First-principles data

formula & case & method & remark & segregation energy from its most stable form, off the lattice sites beside an empty Cu site, in bulk CuAl2 (negative if bound) (most stable site) [eV] \\
\hline
S substituted on the Cu sublattice at the Al-terminated θ-CuAl$_2$(001) ‖ N-terminated WC-type TaN(0001) coincidence interface & one solute atom per 1.08 nm², matched at 3:15 surface cells, rotated by 15°, TaN strained by 0.1% and -3.7% & RPBE & not checked against measurements; an idealized interface, with no sites tried inside the TaN; the solute relaxes over 1 Å off that site & -1.47 \\